PW6B95-D3(BJ)//ωB97X-D3(BJ) gives the gas-phase reaction HfCpCl3 + Si(OH)(OSiH3)3 → Hf(OSi(OSiH3)3)CpCl2 + HCl (second reactant: a molecular model of a lone silanol; surface modeled: silica) (remark: not checked against measurements; the saddle lies below the separated products) an activation enthalpy at 298 K (from separated reactants, singlet path) of -16.1 kJ/mol.
ωB97M-V//ωB97X-D3(BJ) predicts that the gas-phase formation of Si(CH3)3(OCH3) and HCl from SiCl(CH3)3 and CH3OH by protonolysis (remark: this method missed its lab check on activation energies) has an activation enthalpy at 298 K (from separated reactants, singlet path) of 89.9 kJ/mol.
r²SCAN-D4//PBE0-D3(BJ) gives the gas-phase reaction TaCl5 + HF → TaFCl4 + HCl (remark: not checked against measurements; the reactants first form a complex; the barrier from the reactants' complex may be much higher) an activation enthalpy at 298 K (one step, from separated reactants) of -17.0 kJ/mol.
ωB97M(2)//PBE0-D3(BJ) predicts that the gas-phase reaction PH2(OEt) → PH2(OH) + C2H4 (remark: not checked against measurements) has an activation enthalpy at 298 K (one step) of 265.3 kJ/mol.
PBE0-D3(BJ)//ωB97X-D3(BJ) predicts that the gas-phase reaction SiCl(CH3)3 + cyclo[CH2SiH2CH2SiH2] → Si(CH3)3(CH2SiH2CH2SiH2Cl) (second reactant: a molecular model of a carbosilane ring of two Si; surface modeled: a low-k organosilicate) (remark: not checked against measurements; another of the model's groups binds in the highest saddle, which may lie too low) has an activation enthalpy at 298 K (from separated reactants, singlet path) of 188.4 kJ/mol.
CCSD(T)//PBE0-D3(BJ) predicts that the gas-phase reaction InCl2(NiPr2) → InHCl2 + iPrN=CMe2 (remark: not checked against measurements) has an activation enthalpy at 298 K (one step) of 138.9 kJ/mol.
ωB97M-V//PBE0-D3(BJ) gives the gas-phase reaction Si(CH3)3(OC(CH3)(CHC(CH3)(O))) → Si(CH2)(CH3)(OC(CH3)(CHC(CH3)(O))) + CH4 (remark: this method missed its lab check on main-group barriers) an activation enthalpy at 298 K (one step) of 305.3 kJ/mol.
ωB97M(2)//PBE0-D3(BJ) predicts that the gas-phase reaction Zn(OEt)2 → Zn(OH)(OEt) + C2H4 (remark: not checked against measurements) has an activation enthalpy at 298 K (one step) of 251.9 kJ/mol.
ωB97M-V//ωB97X-D3(BJ) predicts that the gas-phase reaction Si(CH3)3(N(CH3)2) + Si(OCH3)(OSiH3)3 → Si(CH3)3(OSi(OSiH3)3) + N(CH3)3 (second reactant: a molecular model of a methoxy group; surface modeled: silica) (remark: not checked against measurements) has an activation enthalpy at 298 K (from separated reactants, singlet path) of 254.2 kJ/mol.
CCSD(T)//ωB97X-D3(BJ) gives the addition WO2Cl2(g) + SiH4(g) → W(SiH3O)(OH)Cl2(g) (remark: not checked against measurements; strong spin-orbit coupling is left out; its basis overbinds saddles with such heavy atoms, so the barrier is probably too low) an activation enthalpy at 298 K (from separated reactants, singlet path) of 208.1 kJ/mol.
ωB97M-V//PBE0-D3(BJ) predicts that the gas-phase reaction CoCp2 + H2O → CoCp(OH) + CpH (remark: not checked against measurements; unsure, as CCSD(T) disagrees; a ground state's spin is unsure; the products need a change of spin; the barrier from the reactants' complex may be much higher) has an activation enthalpy at 298 K (one step, from separated reactants) of 117.4 kJ/mol, a Gibbs energy of activation at 298 K and 1 bar (one step, from separated reactants) of 159 kJ/mol, a Gibbs energy of activation at 500 K and 1 bar (one step, from separated reactants) of 188 kJ/mol and a Gibbs energy of activation at 700 K and 1 bar (one step, from separated reactants) of 216 kJ/mol.
PBE0-D3(BJ) predicts that the gas-phase reaction GeMe3(NiPr2) → GeHMe3 + iPrN=CMe2 (remark: not checked against measurements) has an activation enthalpy at 298 K (one step) of 283.9 kJ/mol and an activation entropy at 298 K and 1 bar (one step) of -2 J/(mol K).